Sc3Si (Pnma, orthorhombic) was studied in r²SCAN, where its average Sc Bader charge equals 0.96 e and its average Si Bader charge equals -2.88 e.
Within r²SCAN, ordered Hf2In0.5Ga0.5P (P-6m2, hexagonal) is found to have an average Hf Bader charge of 1.49 e, an average In Bader charge of -0.94 e, an average Ga Bader charge of -1.14 e and an average P Bader charge of -1.94 e.
CaMg4Au (Pmma, orthorhombic) was studied in r²SCAN, where its average Ca Bader charge equals 1.30 e, its average Mg Bader charge equals 0.71 e and its average Au Bader charge equals -4.14 e.
Within r²SCAN, ScHf2ZrAs4 (P2/m) is found to have an average Sc Bader charge of 1.62 e, an average Hf Bader charge of 1.76 e, an average Zr Bader charge of 1.68 e and an average As Bader charge of -1.70 e.
Within r2SCAN+U, charge-disproportionated CaFeO3 is found to have an average Ca Bader charge of 1.61 e, an average Fe Bader charge of 1.97 e and an average O Bader charge of -1.19 e.
Within r2SCAN+rVV10, Fr2H2Se (C2/c) is found to have an average Fr Bader charge of 0.75 e, an average H Bader charge of -0.02 e and an average Se Bader charge of -1.45 e.
Within r²SCAN, VMo2Rh3 (Cmmm) is found to have an average V Bader charge of 1.07 e, an average Mo Bader charge of 0.64 e and an average Rh Bader charge of -0.78 e.
Within r²SCAN, Pd2PtAg5 (Immm) is found to have an average Pd Bader charge of -0.13 e, an average Pt Bader charge of -0.32 e and an average Ag Bader charge of 0.12 e.
Within r2SCAN+rVV10, ordered In0.25Ga0.25Al0.5Cl2 (P-3m1, trigonal) is found to have an average In Bader charge of 0.85 e, an average Ga Bader charge of 0.83 e, an average Al Bader charge of 2.46 e and an average Cl Bader charge of -0.82 e.
BaCe2NpN5 (Immm, orthorhombic) was studied in r²SCAN, where its average Ba Bader charge equals 1.45 e, its average Ce Bader charge equals 1.96 e, its average Np Bader charge equals 2.27 e and its average N Bader charge equals -1.53 e.
Within r²SCAN, BaMo3O10 (P2_1/c, monoclinic) is found to have an average Ba Bader charge of 1.73 e, an average Mo Bader charge of 2.82 e and an average O Bader charge of -1.02 e.
Within r²SCAN, Cu5Si2S7 (Cc, monoclinic) is found to have an average Cu Bader charge of 0.58 e, an average Si Bader charge of 2.59 e and an average S Bader charge of -1.15 e.
ordered Cd0.25Zn0.75O (P3m1, trigonal) was studied in r²SCAN, where its average Cd Bader charge equals 1.18 e, its average Zn Bader charge equals 1.28 e and its average O Bader charge equals -1.26 e.
Within r2SCAN+rVV10, BeSb2F12 (P1, triclinic) is found to have an average Be Bader charge of 1.79 e, an average Sb Bader charge of 3.39 e and an average F Bader charge of -0.71 e.
Within r²SCAN, ordered Na1.5Li0.5ZrS3 (C2/m, monoclinic) is found to have an average Na Bader charge of 0.86 e, an average Li Bader charge of 0.91 e, an average Zr Bader charge of 2.24 e and an average S Bader charge of -1.33 e.
Within r²SCAN, YZnAsO (P4/nmm, tetragonal) is found to have an average Y Bader charge of 2.15 e, an average Zn Bader charge of 0.52 e, an average As Bader charge of -1.24 e and an average O Bader charge of -1.43 e.
BaCu2Sn (P6_3/mmc, hexagonal) was studied in r²SCAN, where its average Ba Bader charge equals 1.21 e, its average Cu Bader charge equals -0.35 e and its average Sn Bader charge equals -0.52 e.
CrMnIrSi (F-43m, cubic) was studied in r²SCAN, where its average Cr Bader charge equals 0.62 e, its average Mn Bader charge equals 0.69 e, its average Ir Bader charge equals -1.63 e and its average Si Bader charge equals 0.33 e.
Ti3TaS8 (R-3m, rhombohedral) was studied in r2SCAN+rVV10, where its average Ti Bader charge equals 1.83 e, its average Ta Bader charge equals 2.13 e and its average S Bader charge equals -0.95 e.
Zr4AlAs (P4/mcc, tetragonal) was studied in r²SCAN, where its average Zr Bader charge equals 0.71 e, its average Al Bader charge equals -1.32 e and its average As Bader charge equals -1.54 e.
Within r²SCAN, Ca2Ni7ZnAs3 (I-4m2, tetragonal) is found to have an average Ca Bader charge of 1.39 e, an average Ni Bader charge of -0.12 e, an average Zn Bader charge of 0.25 e and an average As Bader charge of -0.73 e.
CrTiO4 (P2/c, monoclinic) was studied in r2SCAN+U, where its average Cr Bader charge equals 2.11 e, its average Ti Bader charge equals 2.40 e and its average O Bader charge equals -1.13 e.
Within r2SCAN+rVV10, Rb3Cd2Cl7 (I4/mmm) is found to have an average Rb Bader charge of 0.88 e, an average Cd Bader charge of 1.23 e and an average Cl Bader charge of -0.73 e.
Ba2Pd6InSi (R-3m, rhombohedral) was studied in r²SCAN, where its average Ba Bader charge equals 1.34 e, its average Pd Bader charge equals -0.64 e, its average In Bader charge equals 0.33 e and its average Si Bader charge equals 0.83 e.
Within r2SCAN+rVV10, ordered Ca3Sb1.5P0.5 (P2_1/c, monoclinic) is found to have an average Ca Bader charge of 1.41 e, an average Sb Bader charge of -2.11 e and an average P Bader charge of -2.16 e.
Within r²SCAN, Cu2NiSnSe4 (P1, triclinic) is found to have an average Cu Bader charge of 0.44 e, an average Ni Bader charge of 0.59 e, an average Sn Bader charge of 1.19 e and an average Se Bader charge of -0.66 e.
Within r²SCAN, Ni3Ir2Cu (Fddd, orthorhombic) is found to have an average Ni Bader charge of 0.20 e, an average Ir Bader charge of -0.41 e and an average Cu Bader charge of 0.22 e.
Within r²SCAN, Nd2CdGe2 (P4/mbm, tetragonal) is found to have an average Nd Bader charge of 1.40 e, an average Cd Bader charge of -0.37 e and an average Ge Bader charge of -1.21 e.
Fe5Co3 (R-3m, rhombohedral) was studied in r²SCAN, where its average Fe Bader charge equals 0.15 e and its average Co Bader charge equals -0.26 e.
Within r²SCAN, MgRhZn2 (P4/mmm, tetragonal) is found to have an average Mg Bader charge of 1.59 e, an average Rh Bader charge of -1.18 e and an average Zn Bader charge of -0.20 e.
Within r2SCAN+rVV10, C7H7ClO2S (P21/c) is found to have an average C Bader charge of 0.23 e, an average H Bader charge of 0.10 e, an average O Bader charge of -1.15 e, an average S Bader charge of 0.28 e and an average Cl Bader charge of -0.31 e.
LiAcW2O8 (P-1, triclinic) was studied in r²SCAN, where its average Li Bader charge equals 0.91 e, its average Ac Bader charge equals 2.43 e, its average W Bader charge equals 3.08 e and its average O Bader charge equals -1.19 e.